Calculations on monoclinic ordered Cd₀.₅Hg₀.₅Se(010) [Cm] (film thickness 6.5 Å) with DFT-HSE06 yield a surface energy per unit area of 0.3 J m-2.
Calculations on Cu2ZnGeS2Se2 [Pmn21] with DFT-r2SCAN yield a mean atomic volume of 20 A^3/atom.
With r²SCAN+D3(BJ)-ATM, we obtain for rhombohedral MgBiO₃(112̄0) [R3̄] (film thickness 8.4 Å) a surface energy per unit area of 1.0 J m-2.
Calculations on a neutral Al-on-Cr antisite defect (Al_{Cr}) in tetragonal Ti₂CrCoPt₂Al₂ [P4̄m2] (32-site supercell) with DFT-r2SCAN (remark: doubtful) yield a density of electronic states g(E) within roughly 0.4 eV on either side of the Fermi level of 0.322 states/eV per atom, a DOS spin polarization near EF of 56.23 %, a net spin magnetic moment per cell of 6.789 μ_B and a largest on-site spin moment of 1.640 μ_B.
Calculations on a film, in (101) orientation, of ordered Ta₂Ge₀.₅Si₀.₅ (with a thickness of about 8 Å) with DFT-PBEsol yield a density of electronic states g(E) within roughly 0.2 eV on either side of the Fermi level of 0.821 states/eV per atom.
Calculations on a neutral La self-interstitial (Laᵢ) in orthorhombic La₄Pt₃Au [Pmm2] (32-site supercell) with HSEsol yield a density of electronic states g(E) within roughly 0.4 eV on either side of the Fermi level of 0.620 states/eV per atom.
With DFT-r2SCAN, we obtain for orthorhombic LaMn₂SiN [Cmcm] (remark: not the ground state; doubtful: it includes the strain energy of another functional's geometry) a ΔEf of -0.7 eV/atom.
Calculations on rhombohedral CsICl₆ [R3̄m] with DFT (LDA) yield a lowest zone-center optical phonon frequency (negative if imaginary) of -38.07 cm^-1.
With r²SCAN+D3(BJ), we obtain for a two-dimensional structure of monoclinic ordered AgBr₀.₅Cl₁.₅ [Pm] (5 monolayers) a density of electronic states g(E) within roughly 0.2 eV on either side of the Fermi level of 0.789 states/eV per atom.
Calculations on a Ca atom occupying a Na lattice site (Ca_{Na}) in monoclinic NaLa₂RuO₆ [P2₁/c] (sublattice concentration 1/4) with AM05 (remark: not the ground state) yield a net spin magnetic moment per cell of 11 μ_B and a largest on-site spin moment of 1.816 μ_B.
With rVV10, we obtain for a Ge atom occupying a Se lattice site (Ge_{Se}) (6-fold site) in rhombohedral Sb₂Se₂Te [R3m] (sublattice concentration 1/14) a substitution energy of 1.9 eV.
Calculations on orthorhombic NbMoTi₂O₈ [C222] with DFT-PBEsol yield a mean atomic volume of 12 A^3/atom.
With DFT-HSE06, we obtain for SrTe3 [P-421m] a ΔEf of -0.9 eV/atom.
Calculations on Pb substituting for Na in NaHF2 [R-3m] (1 in 8) with AM05 yield a calculated maximum bandgap in the neighbourhood of the Fermi energy of 4.728 eV and a calculated electronic gap between occupied and empty levels of 0.626 eV.
With DFT-PBEsol, we obtain for rhombohedral Ca₂LaBiO₆ [R3̄] a single-crystal elastic constant C13 of 65.81 GPa, a single-crystal elastic constant C33 of 152.8 GPa, a single-crystal elastic constant C44 of 55.59 GPa and a Poisson's ratio (Hill) of 0.285.
Calculations on a Pd atom occupying a Li lattice site (Pd_{Li}) (3-fold site) in orthorhombic lithium oxide [Pnma] (x_Pd = 6.25%) with AM05 yield a net spin magnetic moment per cell of 1 μ_B and a largest on-site spin moment of 0.591 μ_B.